Within MACE-MPA-0 (machine-learned potential), As1 C2 Hf4 Sn1 (space group P-6m2) (remark: without LO-TO splitting) is found to have a highest zone-center phonon of 424 cm⁻¹. Au3 In1 Sc4 (space group R-3m) ((10-10)-plane biaxial strain: +1%) was studied in DFT (PBEsol) (remark: without LO-TO splitting), where its highest zone-center phonon equals 222 cm⁻¹. Hf4Au4InGa3 (space group P-43m) (at 2 GPa) was studied in r2SCAN meta-GGA (remark: without LO-TO splitting), where its highest zone-center phonon equals 198 cm⁻¹. B2 PdAl (space group Pm-3m) was studied in r2SCAN meta-GGA (remark: without LO-TO splitting), where its highest zone-center phonon equals 239 cm⁻¹. Within DFT (PBEsol), Ag1 N1 Ni3 (space group Pm-3m) (remark: without LO-TO splitting) is found to have a highest zone-center phonon of 503 cm⁻¹. Within PET-OMAD-S (machine-learned potential), La1 Pt1 Si3 (space group I4mm) (remark: without LO-TO splitting) is found to have a highest zone-center phonon of 402 cm⁻¹. Within r²SCAN+D3(BJ), Mo1 Nb1 S1 Se3 (space group P3m1) (remark: without LO-TO splitting) is found to have a highest zone-center phonon of 385 cm⁻¹. Mo5 Ti1 (space group Cmmm) (cell parameters taken from VMo5) was studied in HSE03 (remark: without LO-TO splitting), where its highest zone-center phonon equals 310 cm⁻¹.